Computed values

| formula | symmetry | system | functional | remark | result | observed |
|---|---|---|---|---|---|---|
| IrPd3Pt4P | Cmcm | wavelength: 633, thickness: 10 | PBEsol | - | average C_abs/V of a small sphere in water (λ = 400–700 nm) 13.0 μm² per μm³; average C_abs/V of a small sphere in water (λ = 700–1350 nm) 2.8 μm² per μm³; mean interband contribution to Im ε between 800 and 2500 nm 83.2 | - |
| Rb2ZnSnS4 | I-4 | - | r2SCAN | - | total magnetic moment per atom 0.0 Bohr magnetons per atom | - |
| MgPtGe | F-43m | - | PBEsol | - | mean atomic volume 18 Å³ per atom | - |
| Ba2HgAs2 | Cmc21 | - | an independent-particle absorption spectrum (r2SCAN+rVV10, shifted to HSE06's gap) | - | photon energy at which the absorption coefficient reaches 1 μm⁻¹ 0.85 eV; independent-particle electronic dielectric constant 11.38; polarization-dependent absorption edge shift 0.15 eV; double refraction for 1310 nm light 0.401; refractive index at 1310 nm 3.65; calculated energy of the absorption threshold above the fundamental gap 0.20 eV | - |
| B2 nickel beryllide | - | - | phonons alone in PBEsol, at 300 K | - | electron mean free path at 300 K 15.9 nm | - |
| LiAlH4 (LAH) | P2_1/c | - | r2SCAN+rVV10 | - | E_f -0.2 eV atom⁻¹ | LiAlH4 (monoclinic, P21/c): formation enthalpy = -117 kJ/mol (298.15 K) |
| LiIn2P2 | R-3m | - | r2SCAN | - | total magnetic moment per atom 0.0 Bohr magnetons per atom | - |
| GaAlH6 | R-3 | - | r2SCAN | - | highest Γ-point phonon frequency without LO–TO splitting 1980 cm⁻¹; Raman shift of the most intense peak 772 cm⁻¹; Raman scattering efficiency of the strongest peak above 50 cm⁻¹ 1968.7 10⁻⁹ per cm and steradian; combined scattering efficiency of all Raman peaks above 50 cm⁻¹ (longitudinal optical phonons omitted) 2907.6 10⁻⁹ per cm and steradian; Raman peak area ratio A_strongest/A_total for non-LO modes above 50 cm⁻¹ 68 % | - |
| Ni2TaTe3 | P2_1/m | - | r2SCAN+rVV10 | the magnetic order is undecided | total magnetic moment per atom 0.1 Bohr magnetons per atom | - |
| Rb4HgAs2 | R-3m | - | HSE06 | - | calculated energy gap 1.2 eV | - |
| CaLuTe2 | R-3m | - | r2SCAN+rVV10 | - | crystallographic density Dx 6.74 g/cm3; formation energy ΔEcp relative to the most competing phases 32 meV atom⁻¹; E_coh 4.55 eV atom⁻¹; density of states at the Fermi energy 0.39 per eV per atom | - |
| Ru2PdBe2 | I4/mmm | - | anisotropic Eliashberg theory in PBEsol | - | anisotropic Eliashberg Tc 1.6 K | - |